DFT results

formula & symmetry & functional & remark & energy of mixing ΔE_mix (reference states: SrTe3 and SrSe3, both in space group P-421m) [meV atom⁻¹] \\
\hline
orthorhombic ordered SrTe0.5Se2.5 & Cmm2 & B3LYP & doubtful: it includes the strain energy of another functional's geometry & -18.58 \\